{"compound": "K2TaNbO6", "space_group": "Pm", "method": "DFT-PBEsol", "d_min(Nb–any atom) [Å]": 1.886}